Computed values

Li5ReN4 (Pmmn); HSE06 (remark: doubtful); calculated band-gap energy: 1.34 eV
Rb$_{2}$ZrCl$_{4}$Br$_{2}$ (I4/m, no. 87), (101) face, 11.9 Å film; HSE06; mean NN distance: 2.726 angstrom; slab thickness between the outermost nuclei: 9.574 angstrom; shortest interatomic distance: 2.449 angstrom